Calculated properties

We ran optB88-vdW on GeAlAsSe (space group P4/mmm) and found that its theoretical band gap is 0.00 eV.
We ran PBEsol on a (110)-oriented surface of B3 AlSb (13.1 Å thick) and found that its theoretical band gap is 0.58 eV. Measurements on bulk AlSb (F-43m) find a band gap of 1.62 eV (300 K).
We ran HSE06@PBE on a (010)-oriented surface of Cd$_2$HgS$_2$Se (space group Cm) (6.2 Å thick) and found that its theoretical band gap is 2.19 eV.
We ran LDA on Cr$_2$SbBr$_2$I (space group Pmm2) and found that its theoretical band gap is 0.00 eV.